Simulation summary

Formula & Space group & Functional & Remark & Energy of formation [eV/atom] \\
\hline
CsTlTiCl5Br & Imm2 & LDA & - & -1.77 \\
In2Al2N3As & Pmm2 & r²SCAN & - & -0.51 \\
L12 TaRh3 & Pm-3m & BLYP & - & -0.59 \\
La2SnN & R-3m, no. 166 & HSE06 & doubtful: it includes the strain energy of another functional's geometry & -1.04 \\
SrMgIn2Al & I-4m2, no. 119 & PBEsol & - & -0.30 \\
Zr2AgIn & Cmmm, no. 65 & LDA & - & -0.26 \\
SrGaAlS4 & P4/nbm & PET-MAD-S 1.6 (machine-learned potential) & - & -1.55 \\
CoFePt2 & I-4m2, no. 119 & TM & not the ground state & -0.06 \\
Mg2Zn2SeS3 & C2, no. 5 & PBEsol & - & -1.06 \\
Bi2In2SO5 & P1, no. 1 & PBEsol & - & -1.18 \\
Zn3Sn2Te5 & C2/m, no. 12 & PBEsol & - & -0.20 \\
In5GaAs2Bi4 & C2, no. 5 & WC & doubtful: it includes the strain energy of another functional's geometry & -0.01 \\